Simulation summary

neutral Sb atom interacting with a neutral Pt atom in vacuum, most stable electronic state found by scalar-relativistic r2SCAN => highest occupied orbital energy (0.9 Å apart) -5.26 eV, highest occupied orbital energy (1 Å apart) -5.61 eV, highest occupied orbital energy (1.1 Å apart) -5.21 eV, highest occupied orbital energy (1.2 Å apart) -4.47 eV, highest occupied orbital energy (1.3 Å apart) -5.21 eV, highest occupied orbital energy (1.4 Å apart) -4.71 eV
neutral Ge atom interacting with a neutral Au atom in vacuum, most stable electronic state found by scalar-relativistic r2SCAN => highest occupied orbital energy (0.8 Å apart) -4.98 eV, highest occupied orbital energy (0.9 Å apart) -5.14 eV, highest occupied orbital energy (1 Å apart) -4.94 eV, highest occupied orbital energy (1.1 Å apart) -5.17 eV, highest occupied orbital energy (1.2 Å apart) -4.72 eV, highest occupied orbital energy (1.3 Å apart) -4.53 eV
an isolated pair of neutral As and Br atoms, lowest electronic state found by scalar-relativistic r2SCAN => highest occupied orbital energy (0.6 Å apart) -3.51 eV, highest occupied orbital energy (0.7 Å apart) -3.06 eV, highest occupied orbital energy (0.8 Å apart) -3.07 eV, highest occupied orbital energy (0.9 Å apart) -3.14 eV, highest occupied orbital energy (1 Å apart) -3.24 eV, highest occupied orbital energy (1.1 Å apart) -3.36 eV
neutral Kr atom interacting with a neutral Os atom in vacuum, most stable electronic state found by scalar-relativistic r2SCAN => highest occupied orbital energy (0.8 Å apart) -5.78 eV, highest occupied orbital energy (0.9 Å apart) -5.64 eV, highest occupied orbital energy (1 Å apart) -4.83 eV, highest occupied orbital energy (1.1 Å apart) -5.25 eV, highest occupied orbital energy (1.2 Å apart) -5.06 eV, highest occupied orbital energy (1.3 Å apart) -5.00 eV
neutral Li atom interacting with a neutral Na atom in vacuum, most stable electronic state found by scalar-relativistic r2SCAN => highest occupied orbital energy (0.6 Å apart) -4.18 eV, highest occupied orbital energy (0.7 Å apart) -4.20 eV, highest occupied orbital energy (0.8 Å apart) -4.16 eV, highest occupied orbital energy (0.9 Å apart) -4.10 eV, highest occupied orbital energy (1 Å apart) -4.04 eV, highest occupied orbital energy (1.1 Å apart) -3.98 eV
neutral Mg atom interacting with a neutral K atom in vacuum, most stable electronic state found by scalar-relativistic r2SCAN => highest occupied orbital energy (0.9 Å apart) -2.70 eV, highest occupied orbital energy (1 Å apart) -2.02 eV, highest occupied orbital energy (1.1 Å apart) -2.54 eV, highest occupied orbital energy (1.2 Å apart) -2.43 eV, highest occupied orbital energy (1.3 Å apart) -2.41 eV, highest occupied orbital energy (1.4 Å apart) -2.43 eV
neutral Zr atom interacting with a neutral Tl atom in vacuum, most stable electronic state found by scalar-relativistic r2SCAN => highest occupied orbital energy (2.4 Å apart) -3.68 eV, highest occupied orbital energy (2.6 Å apart) -3.63 eV
an isolated pair of neutral Se and Pt atoms, lowest electronic state found by scalar-relativistic r2SCAN => highest occupied orbital energy (0.8 Å apart) -5.97 eV, highest occupied orbital energy (0.9 Å apart) -5.90 eV, highest occupied orbital energy (1 Å apart) -5.07 eV, highest occupied orbital energy (1.1 Å apart) -5.58 eV, highest occupied orbital energy (1.2 Å apart) -5.45 eV, highest occupied orbital energy (1.3 Å apart) -5.32 eV
an isolated pair of neutral Ca and La atoms, lowest electronic state found by scalar-relativistic r2SCAN => highest occupied orbital energy (0.25 Å apart) -5.05 eV, highest occupied orbital energy (0.3 Å apart) -4.28 eV, highest occupied orbital energy (0.35 Å apart) -4.93 eV, highest occupied orbital energy (0.4 Å apart) -4.63 eV, highest occupied orbital energy (0.45 Å apart) -3.63 eV, highest occupied orbital energy (0.5 Å apart) -3.08 eV
neutral Na atom interacting with a neutral Tc atom in vacuum, most stable electronic state found by scalar-relativistic r2SCAN => highest occupied orbital energy (0.5 Å apart) -5.00 eV, highest occupied orbital energy (0.6 Å apart) -5.14 eV, highest occupied orbital energy (0.7 Å apart) -4.89 eV, highest occupied orbital energy (0.8 Å apart) -4.34 eV, highest occupied orbital energy (0.9 Å apart) -3.87 eV, highest occupied orbital energy (1 Å apart) -4.34 eV
neutral Co atom interacting with a neutral Re atom in vacuum, most stable electronic state found by scalar-relativistic r2SCAN => highest occupied orbital energy (0.7 Å apart) -5.01 eV, highest occupied orbital energy (0.8 Å apart) -4.72 eV, highest occupied orbital energy (0.9 Å apart) -4.61 eV, highest occupied orbital energy (1 Å apart) -4.51 eV, highest occupied orbital energy (1.1 Å apart) -4.34 eV, highest occupied orbital energy (1.2 Å apart) -3.91 eV
an isolated pair of neutral Ga and Re atoms, lowest electronic state found by scalar-relativistic r2SCAN => highest occupied orbital energy (0.8 Å apart) -5.29 eV, highest occupied orbital energy (0.9 Å apart) -5.35 eV, highest occupied orbital energy (1 Å apart) -5.01 eV, highest occupied orbital energy (1.1 Å apart) -4.43 eV, highest occupied orbital energy (1.2 Å apart) -4.86 eV, highest occupied orbital energy (1.3 Å apart) -4.44 eV